formula & space group & system & theory & remark & result \\
\hline
tetragonal TiPbO$_{3}$ & P4mm, #99 & +2% isotropic strain within the (110) plane & mBJ & doubtful & effective mass of electrons 1.13 mₑ \\
PbGe & F$\bar{4}$3m, #216 & - & DFT (PBEsol) & - & crystal density 7.354 g/cm^3; average nearest-neighbour interatomic distance 2.738 Å; lattice parameter a 6.322 Å; ⟨d$_{NN}$⟩ (Pb site, 4-fold coordination) 2.738 Å \\
Ga$_{3}$SbAs$_{2}$ & I$\bar{4}$m2, #119 & - & DFT (PBE) & doubtful & modulus of rigidity (Hill average) 34.12 GPa; aggregate Young's modulus Y (VRH) 84.56 GPa; C11 103.1 GPa; C12 21.68 GPa; C13 37.15 GPa; C33 88.00 GPa \\
B2 AlCo & - & at p = 6 GPa & DFT-LDA & - & density of states within about 0.2 eV of the Fermi energy 0.387 states/eV per atom; average v$_{F}$ 3.079 10⁵ m/s \\